Calculated properties

When Sc-substituted wurtzite GaN (37.5% cation-site substitution) (zero stress, one Ga₃₀Sc₁₈N₄₈ SQS supercell, coherent switching path through the planar layered-hexagonal structure) is calculated with r²SCAN+rVV10, the volume per cation site (at the transition state) is 23.60 Å³, the c/a ratio (at the transition state) is 1.306 and the calculated band gap (at the transition state) is 2.08 eV.

We ran r²SCAN+rVV10 on Ge-doped polar orthorhombic Hf₀.₅Zr₀.₅O₂ (Pca2₁) with Ge on 6.25% of cation sites ((001) thin film, -3% epitaxial strain, one Hf₁₅Zr₁₅Ge₂O₆₄ SQS supercell, lowest unconstrained path found for ferroelectric switching of 32 f.u.) and found that its volume per cation site (at the transition state) is 32.15 Å³ and its calculated band gap (at the transition state) is 4.41 eV.

We ran r²SCAN+rVV10 on layered hexagonal (held flat) ZnO with Na on 4.17% of the cation sites and Sc on 4.17% of the cation sites (stress-free, one quasi-random Zn44Na2Sc2O48 cell) and found that its volume per cation site is 22.71 Å³ and its c/a ratio is 1.293.

When O-deficient, Sc-doped monoclinic Hf₀.₅Zr₀.₅O₂ (P21/c), 6.25% of cation sites holding Sc and 1.56% of O sites empty for charge neutrality (on a (111) polar-phase template at -1% epitaxial strain, in its own energetically favored orientation, one Hf₁₅Zr₁₅Sc₂O₆₃ quasirandom configuration) is calculated with r²SCAN+rVV10 (remark: the monoclinic phase is strongly distorted), the volume per cation site is 34.75 Å³ and the mean in-plane stress (positive if tensile) is 0.5 GPa.